Task: estimate the transition-state theory on RPBE//r2SCAN+rVV10 result for the reaction In(CH3)3(g) + H* → In(CH3)2* + CH4(g) (exchange with a surface group; the molecule's C atom bonds to the surface group's H atom, and the rest of the molecule stays on the surface) at a surface P atom on H-covered InP(001)-2×2 (1 H/dimer, cell area 1.39 nm²) (remark: not checked against measurements).
Answer: decadic logarithm of the rate per available site in 1/s, from the gas phase over the barrier, at 1 Torr and 400 °C -4.7, decadic logarithm of the rate per available site in 1/s, from the gas phase over the barrier, at 1 Torr and 550 °C -3.8 and decadic logarithm of the rate per available site in 1/s, from the gas phase over the barrier, at 1 Torr and 700 °C -3.1

Q: What does LAK on r2SCAN geometries give for a Ga atom (bonded to 4 O; 3.26 Å from the defect) at an O vacancy holding one H (charge -1; as H on metal; the missing O was bonded to 2 Ga and 1 Zn; nearest metals Ga at 1.8 Å, Ga at 1.9 Å, Ga at 3.1 Å, Ga at 3.1 Å and Zn at 3.3 Å) in amorphous ternary oxide containing gallium and zinc in a mole ratio of 2 to 1 (remark: such values missed their lab check; a learned potential made the glass; metals trap two of the electrons; the sign means little, as η is near 1)?
A: The nuclear quadrupole coupling constant C_Q of ⁷¹Ga is 10.6 MHz.